Q: What does ωB97M-V/SMD//B3LYP-D4 give for the intermediate in the aqueous oxidation of the In-As bond of In(OH)2(H2O)-AsH2 (a cluster model of InAs) by HO2⁻ (3 further explicit waters, etchant at 1 mol/L, multistep oxidation; at this point: with the bond whole and no new group other than water on the metal after the oxidant has split)?
A: The Wiberg bond index (WBI) for the In-As bond to the departing group is 0.33, the q_IAO(central In) is 1.45 e and the IAO charge q(As) of the leaving atom is 0.70 e.

Q: What does ωB97M-V/SMD//B3LYP-D4 give for the first intermediate of In–As bond scission in InCl₂(H₂O)-AsH₂ (InAs cluster model) by HF in water (3 further explicit waters, etchant at 1 mol/L, a path on which the metal first binds the new group; at this point: with the bond whole and a new group other than water on the metal)?
A: The Wiberg bond index (WBI) for the In-As bond to the departing group is 0.94, the q_IAO(central In) is 1.06 e, the IAO charge q(As) of the leaving atom is -0.12 e and the new-bond In–F Wiberg index is 0.34.

Q: What does ωB97M-V/SMD//B3LYP-D4 give for the first transition state in the aqueous cleavage of the In-As bond of InCl2(H2O)-AsH2 (a cluster model of InAs) by acid hydrolysis with H3O⁺ (3 further explicit waters, etchant at 1 mol/L, hydrolysis; at this point: H transfer)?
A: The Wiberg bond index (WBI) for the In-As bond to the departing group is 0.79, the q_IAO(central In) is 1.15 e and the IAO charge q(As) of the leaving atom is 0.14 e.

Task: estimate the ωB97M-V/SMD//B3LYP-D4 result for the first transition state of In-As bond breaking in the aqueous etching of InAs by HBr (modeled with the In(OH)₂(H₂O)-AsH₂ cluster) (3 further explicit waters, etchant at 1 mol/L, its parts already together, a path on which the metal first binds the new group; at this point: In-Br forms).
Answer: Wiberg bond index (WBI) for the In-As bond to the departing group 1, q_IAO(central In) 1.22 e, IAO charge q(As) of the leaving atom -0.09 e and Wiberg index for the partially formed In-Br bond 0.27

Q: What does ωB97M-V/SMD//B3LYP-D4 give for the first transition state of In-As bond breaking in the aqueous etching of InAs by HBr (modeled with the InCl₂(H₂O)-AsH₂ cluster) (3 further explicit waters, etchant at 1 mol/L, its parts already together, a path on which the metal first binds the new group; at this point: In-Br forms)?
A: The Wiberg bond index (WBI) for the In-As bond to the departing group is 0.96, the q_IAO(central In) is 0.94 e, the IAO charge q(As) of the leaving atom is -0.09 e and the Wiberg index for the partially formed In-Br bond is 0.23.